With DFT-r2SCAN, we obtain for the (110) face of Pd₅B in C2/m, no. 12 a surface energy per unit area of 1.6 J/m^2.
With DFT-r2SCAN, we obtain for the (100) face of LiIn₅O₈ in F4̄3m, no. 216 (remark: may be polar) a surface energy per unit area of 1.0 J/m^2.
Calculations on the (010) face of CaCu₂O₂ in Pnma, no. 62 with DFT-r2SCAN yield a surface energy per unit area of 0.8 J/m^2.
Calculations on the (313̄) face of ordered Mg₀.₂₅Zn₀.₇₅O in Cm, no. 8 with DFT-r2SCAN yield a surface energy per unit area of 1.3 J/m^2.
With DFT-r2SCAN, we obtain for the (112) face of Sc₂TiPt₃ in Immm, no. 71 a surface energy per unit area of 1.6 J/m^2.
Calculations on the (101̄) face of Ni₇PtSi₈ in P1̄, no. 2 (NSP calculation) with DFT-r2SCAN yield a surface energy per unit area of 1.9 J/m^2.
Calculations on the (331) face of Cu₃AsS₄ in P4̄3m, no. 215 with DFT-r2SCAN yield a surface energy per unit area of 0.3 J/m^2.
Calculations on the (101) face of NaCuHfSe₃ in Pnma, no. 62 with DFT-r2SCAN yield a surface energy per unit area of 0.4 J/m^2.
With r2SCAN+rVV10, we obtain for the (111) surface of GdPt3Si in P4mm a surface energy per unit area of 1.6 J/m^2.
With DFT-r2SCAN, we obtain for the (101) face of HoPt in Cmcm, no. 63 a surface energy per unit area of 1.2 J/m^2.
Calculations on the (210) face of rock-salt PbPo with DFT-r2SCAN yield a surface energy per unit area of 0.3 J/m^2.
With r2SCAN+rVV10, we obtain for the (100) surface of Sr3SiO in Pnma a surface energy per unit area of 0.8 J/m^2.
Calculations on the (021) face of Na₃SbO₄ in P2/c, no. 13 with r2SCAN+rVV10 yield a surface energy per unit area of 0.9 J/m^2.
With DFT-r2SCAN, we obtain for the (213̄4) face of PbBi₆O₁₂ in R3̄, no. 148 (remark: perhaps lowered by a distortion) a surface energy per unit area of 0.3 J/m^2.
With DFT-r2SCAN, we obtain for the (111) face of Ag₂ZnGeTeS₃ in Cm, no. 8 a surface energy per unit area of 0.4 J/m^2.
Calculations on the (411) face of Ca₄Rh₃ in I4̄3d, no. 220 with DFT-r2SCAN (remark: perhaps lowered by a distortion) yield a surface energy per unit area of 0.4 J/m^2.
Calculations on the (111̄) face of LaCuTe₂ in P2₁/c, no. 14 with DFT-r2SCAN yield a surface energy per unit area of 0.3 J/m^2.
With DFT-r2SCAN, we obtain for the (111̄) face of NiPtGe₂ in P2₁/m, no. 11 (NSP calculation) a surface energy per unit area of 1.2 J/m^2.
Calculations on the (112̄0) face of Nb₁₃Pd₃ in R3̄m, no. 166 with DFT-r2SCAN yield a surface energy per unit area of 2.3 J/m^2.
With DFT-r2SCAN, we obtain for the (101̄0) face of Ti₃GeC₂ in P6₃/mmc, no. 194 a surface energy per unit area of 2.0 J/m^2.
With r2SCAN+rVV10, we obtain for the (011) face of Li₃SbO₄ in P2/c, no. 13 a surface energy per unit area of 1.2 J/m^2.
With DFT-r2SCAN, we obtain for the (001) face of B19 WIr in Pmma, no. 51 a surface energy per unit area of 2.7 J/m^2.
Calculations on the (101̄1) face of Ba₃Pt₇B₂ in R3̄m, no. 166 with DFT-r2SCAN yield a surface energy per unit area of 1.1 J/m^2.
With DFT-r2SCAN, we obtain for the (001) face of Ag₂CdSiTeSe₃ in Cm, no. 8 (remark: may be polar) a surface energy per unit area of 0.8 J/m^2.